First-principles data

[HSE06-D3//r²SCAN+rVV10] butanal adsorbed on Si(100)-(2×1), with one H on each dimer atom, coverage 0.85 per nm², reacted: C4H9O (with H from the surface, on Si) (remark: not checked against measurements; other products may be lower): E_ads for reactive adsorption from the gas phase (negative if exothermic) = -1.96 eV
[HSE06-D3//r²SCAN+rVV10] AlMe2Cl adsorbed on α-cristobalite SiO2(101) with 4.9 Cl per nm², coverage 0.61 per nm², reacted: split into AlCH3Cl2 (with Cl from the surface, on Cl) and CH3 (on Si), 1 Al-C bond opened (remark: not checked against measurements; counts from the monomer, though the vapour can be largely dimers; other products may be lower): E_ads for reactive adsorption from the gas phase (negative if exothermic) = -1.40 eV